Simulation summary

clean (0001) facet of Ru, reaction Ti(NMe2)4 → C8H23N4Ti* + H* (by C-H scission; Ti(NMe2)4 = tetrakis(dimethylamido)titanium) at a full inhibitor layer of acetic acid (bound by AcOH → C2H3O2* + ½ H2; 7.6 per nm²), 1.57 nm² supercell, gas pressure 10 Pa by transition-state theory on rev-vdW-DF2//r²SCAN+rVV10 (remark: not checked against measurements; from a constrained structure, not a true saddle; the final products' energy is unknown; the inhibitors move aside, over an unknown barrier; with estimated vibrations) → log10 of the site-normalized net reaction rate in s⁻¹ at 150 °C, with competing channels neglected -51.0, log10 of the site-normalized net reaction rate in s⁻¹ at 250 °C, with competing channels neglected -42.6, log10 of the site-normalized net reaction rate in s⁻¹ at 350 °C, with competing channels neglected -36.8
a-Al2O3 slab with 7.2 surface OH per nm², pivalic acid adsorbed, in-plane cell area 1.11 nm² by transition-state theory on HSE06-D3(BJ)//r²SCAN+rVV10 (remark: not checked against measurements; includes a surface proton's move; one patch of a glass that a learned potential made; the slab has a lower form) → activation energy of non-dissociative desorption at 250 °C (Arrhenius) 1.50 eV, log10 of the molecular desorption rate constant in s⁻¹ at 150 °C 0.6, log10 of the molecular desorption rate constant in s⁻¹ at 250 °C 4.1, log10 of the molecular desorption rate constant in s⁻¹ at 350 °C 6.4, log10 of the molecular desorption rate constant in s⁻¹ at 450 °C 8.0
monoclinic HfO2, gold interstitial defect, total spin moment of 0 μB in the +3 charge state and 1 μB in the +2 charge state by r2SCAN (remark: one charge is never the lowest (negative U); the host also self-traps holes; such barriers missed their lab check, and real ones can be far lower) → Eb,p (classical, CC diagram, q = +2 before capture) 0.02 eV, ΔEb for h⁺ capture (Marcus), initial charge state +2 0.01 eV
step in which adsorbed CH3CC and adsorbed O react to give adsorbed CH2CC and adsorbed OH on Cu(111) by optB88-vdW//rev-vdW-DF2 (remark: the same calculation in rev-vdW-DF2 missed its lab check) → activation energy Ea (reference: reactants adsorbed separately) 0.57 eV
monoclinic ZrO2, space group P21/c, with Sn substituted on 12.5% of the cation sublattice, unstressed, disorder represented by a single Zr28Sn4O64 quasirandom cell by HSE06 on r²SCAN+rVV10 geometries (remark: not checked against measurements) → calculated band gap (counting any defect levels) 5.02 eV
zinc-blende InSb, silicon incorporated on the indium sublattice by HSE06 (remark: this method missed its lab check) → highest stable defect charge state 1 e, minimum stable charge q_min 0.00 e
ZnCl(NSi2H6) → Zn(NSi2H6) + Cl (gas phase) by ωB97M-V//ωB97X-D3(BJ) (remark: not checked against measurements) → bond dissociation energy at 0 K 4.54 eV
amorphous indium gallium oxide with an atomic In:Ga ratio of 3:1, O atom (of a hydroxyl; neighbours Ga at 1.86 Å (which has 4 O), In at 2.19 Å (6 O); H at 0.992 Å; 0.99 Å from the defect) at an O vacancy holding two H (charge +2; as one H on metal and a hydroxyl; the missing O was bonded to 1 In and 2 Ga; nearest metals Ga at 1.7 Å, Ga at 2.2 Å, In at 2.4 Å, In at 3.2 Å and Ga at 3.4 Å) by r²SCAN ΔSCF (remark: a learned potential made the glass; includes a lasting rearrangement of the glass; without the cell's charged background, about 0.2 eV higher per unit of positive charge) → EB(O 1s) − ⟨EB(O 1s, defect-free film)⟩ 1.70 eV
(010) surface of fluorinated β-Ga2O3, 11.6 F atoms/nm², reaction Ga(acac)3* → Ga vacancy + Ga(acac)3(g) at a top Ga atom (originally bonded to 3 F and 2 O), 1.37 nm² slab cell by r²SCAN+rVV10 (remark: not checked against measurements; a state may be metastable; crowded by its periodic images; the surface is metastable, as it has a lower form) → E_des of the etch product 4.38 eV
Ag/β-Si3N4(0001) (single adatom, clean surface), no chemical reaction with the support by rev-vdW-DF2 (remark: the same calculation in r2SCAN+rVV10 missed its lab check; the surface is metastable, as it has a lower form) → binding energy relative to the free atom (positive = bound) 2.06 eV
α-cristobalite SiO2(101) with 4.9 single silanols per nm², etch step (*NH)(*O)2SiF + HF(g) + HF(g) → (*NH)(*O)SiF2 + *OH + HF(g) (HF breaking the Si-O back bond, with a second HF as the proton's relay; NH in place of one of the site's O neighbours), 1.63 nm² cell by rev-vdW-DF2//r²SCAN+rVV10 (remark: not checked against measurements) → ΔE_ads of the co-adsorbed reactant pair (negative if favorable) -1.16 eV, overall reaction energy (isolated reactants to isolated products) 0.22 eV, reaction energy ΔE at the most favourable site found (isolated reactants to isolated products) -0.33 eV, relative energy of the adsorbed product state (separated reactants = 0) -0.24 eV
diamond cubic Si (#227), hydrogen–indium defect pair (H_i–In_Si), charge 0, atom: In with 1 H at 1.88 Å and 3 Si at 2.48 to 2.51 Å, part of the defect by HSE06 ΔSCF on r²SCAN geometries (remark: such values missed their lab check, which had only other elements; one k-point can split like atoms by about 0.3 eV) → In 3d core-level shift with respect to In_Si in the -1 charge state 0.99 eV
the reaction CH2NH* → CH2N* + H* on Al/Ni-terminated NiAl(110) by RPBE//rev-vdW-DF2 → energy barrier for the surface reaction from the adsorbed initial state 1.07 eV, transition-state energy referenced to the vapor-phase reactant 0.71 eV
clean Si(001)-2×1, reaction AsH3(g) → AsH2* + H* (dissociative adsorption; AsH2 goes to the Si atom and H to the Ge atom) at the two atoms of one dimer (bare Si and bare Ge), 2.36 nm² cell by RPBE//r²SCAN+rVV10 (remark: not checked against measurements) → E_ads before reaction (negative = bound) -0.47 eV, reaction energy from separated reactants to product -1.36 eV
Al on Ta's site in a stack of monoclinic HfO2(001) between TaN(001) electrodes, interface 1, first electrode layer from the oxide, 4 nitrogen and 1 oxygen neighbours, N = 7.5×10¹³ cm⁻² by PBEsol (remark: one site in one model; includes a wider rearrangement of the stack; not checked against measurements) → formation energy at the electrode's Fermi level (against fcc Al and bcc Ta) 0.18 eV
NH3 adsorbed on a freestanding graphene sheet, molecular adsorption, coverage 0.77 nm⁻² by rev-vdW-DF2//r²SCAN+rVV10 → adsorption energy E_ads (negative = exothermic) -0.13 eV